DFT results

[PET-OMat-S (machine-learned potential)] Mo7Al (#65): Hill shear modulus = 81.67 GPa, modulus of elasticity (Hill average) = 218.5 GPa, Poisson's ratio from the Hill-averaged bulk and shear moduli = 0.338, longitudinal sound velocity vl (polycrystalline) = 5.989 km/s, vt (polycrystal) = 2.965 km/s, Debye temperature (elastic) = 396.4 K
[PET-OMat-S (machine-learned potential)] MoWFe6Si4 (#139): Hill shear modulus = 128.3 GPa, modulus of elasticity (Hill average) = 327.7 GPa, highest Γ-point phonon frequency of the simulation cell = 433.4 cm⁻¹, mixing energy relative to WFe3Si2 and MoFe3Si2 in the P4/mmm structure = -0.032 meV per atom, Poisson's ratio from the Hill-averaged bulk and shear moduli = 0.277, longitudinal sound velocity vl (polycrystalline) = 6.837 km/s
[MACE-MPA-0 (machine-learned potential)] BaMgGa (#129): Hill shear modulus = 13.73 GPa, modulus of elasticity (Hill average) = 34.61 GPa, second-order elastic constant C11 = 44.18 GPa, second-order elastic constant C12 = 13.64 GPa, second-order elastic constant C13 = 17.88 GPa, second-order elastic constant C33 = 31.45 GPa
[PET-OMat-S+D3(BJ) (machine-learned potential)] AgCuAl2Te4 (#121): Hill shear modulus = 16.80 GPa, modulus of elasticity (Hill average) = 45.62 GPa, second-order elastic constant C11 = 66.13 GPa, second-order elastic constant C12 = 48.88 GPa, second-order elastic constant C13 = 45.03 GPa, second-order elastic constant C33 = 69.61 GPa
[SevenNet-0 (machine-learned potential)] BaAg2SnTe4 (#23): Hill shear modulus = 8.17 GPa, modulus of elasticity (Hill average) = 21.95 GPa, Poisson's ratio from the Hill-averaged bulk and shear moduli = 0.344, longitudinal sound velocity vl (polycrystalline) = 2.414 km/s, vt (polycrystal) = 1.176 km/s, Debye temperature (elastic) = 120.8 K
[GGA-PBEsol] CsI (Fm-3m): Hill shear modulus = 4.45 GPa, modulus of elasticity (Hill average) = 11.63 GPa, second-order elastic constant C11 = 24.98 GPa, second-order elastic constant C12 = 2.59 GPa, second-order elastic constant C44 = 2.13 GPa, highest Γ-point phonon frequency of the simulation cell = 64.41 cm⁻¹; vs observed: CsI (cubic, Pm-3m): shear modulus 7.1 GPa (293 K, polycrystal average from single-crystal data), Young's modulus 18 GPa (293 K, polycrystal average from single-crystal data)
[PET-OMAD-S (machine-learned potential)] HfAuAl (F-43m): Hill shear modulus = 63.92 GPa, modulus of elasticity (Hill average) = 165.8 GPa, second-order elastic constant C11 = 206.7 GPa, second-order elastic constant C12 = 100.7 GPa, second-order elastic constant C44 = 72.43 GPa, Poisson's ratio from the Hill-averaged bulk and shear moduli = 0.297
[PET-OMAD-S (machine-learned potential)] Pd8CuAu (#65): Hill shear modulus = 45.01 GPa, modulus of elasticity (Hill average) = 125.2 GPa, highest Γ-point phonon frequency of the simulation cell = 226.5 cm⁻¹, mixing energy relative to Pd4Cu and Pd4Au in the I4/mmm structure = 0.549 meV per atom, Poisson's ratio from the Hill-averaged bulk and shear moduli = 0.391, longitudinal sound velocity vl (polycrystalline) = 4.441 km/s
[MACE-MPA-0 (machine-learned potential)] Ga3BNSb3 (#8) (remark: doubtful: it relaxed to a cell whose proportions differ from the given one's by over 8%): Hill shear modulus = 10.00 GPa, modulus of elasticity (Hill average) = 27.27 GPa, Poisson's ratio from the Hill-averaged bulk and shear moduli = 0.363, longitudinal sound velocity vl (polycrystalline) = 2.920 km/s, vt (polycrystal) = 1.353 km/s, Debye temperature (elastic) = 160.1 K
[GGA-PBEsol] Ba3PtO4 (#139): Hill shear modulus = 34.60 GPa, modulus of elasticity (Hill average) = 92.42 GPa, second-order elastic constant C11 = 212.9 GPa, second-order elastic constant C12 = 128.8 GPa, second-order elastic constant C13 = 32.31 GPa
[MACE-MPA-0 (machine-learned potential)] Mg2NbPd3 (#123): Hill shear modulus = 53.58 GPa, modulus of elasticity (Hill average) = 139.6 GPa, second-order elastic constant C11 = 188.1 GPa, second-order elastic constant C12 = 71.48 GPa, second-order elastic constant C13 = 96.76 GPa, second-order elastic constant C33 = 158.4 GPa
[PET-OMAD-S (machine-learned potential)] Ta4AlW5 (P4/mmm): Hill shear modulus = 71.79 GPa, modulus of elasticity (Hill average) = 195.0 GPa, second-order elastic constant C11 = 305.8 GPa, second-order elastic constant C12 = 199.0 GPa, second-order elastic constant C13 = 175.2 GPa, second-order elastic constant C33 = 355.4 GPa